DFT results

PBEsol run on CuIr2Ti in I4/mmm finished: N(E) within ~0.2 eV of E_F = 0.844 states/eV per atom, mean magnitude of the group velocity on the Fermi surface = 3.799 10⁵ m/s, isotropic shear modulus μ (Hill approximation) = 104.3 GPa, Hill Young's modulus E_H = 276.1 GPa, c11 = 373.8 GPa, c12 = 190.4 GPa
PBEsol run on Al3NP2 in P-4m2 finished: m_e* = 0.18 m_e
r2SCAN+D3(BJ) run on Hf2TaVS4Se4 in C2/m (remark: without LO-TO splitting) finished: maximum zone-center phonon frequency (no LO-TO splitting) = 342 cm-1
PBEsol run on CNbOZr in P4/mmm, on the lattice of ZrNbCN finished: mean NN distance = 2.245 Å, mean bond length between the O site and its 6 nearest neighbours = 2.252 Å
v2-sregTM run on PdTeSe4 in P2/m finished: N(E) within ~0.4 eV of E_F = 0.402 states/eV per atom
MS-B86bl run on Al3Rh in Pm-3n finished: N(E) within ~0.2 eV of E_F = 0.166 states/eV per atom
AM05 run on LaPdSi in P-6m2 (remark: without LO-TO splitting) finished: maximum zone-center phonon frequency (no LO-TO splitting) = 309 cm-1
MVS run on AuK5O2Se in P4/mmm finished: calculated direct gap E_g,dir = 1.873 eV